bare Ag(111), reaction W(CO)6 → W(CO)5* + CO* (dissociative adsorption), 1.15 nm² cell / r2SCAN+rVV10 / Bader net atomic charge on the reacting Ag atom, transition state 0.07 e / Bader net atomic charge on the reacting W atom, transition state 1.55 e / Bader net atomic charge on the reacting C atom, transition state 0.90 e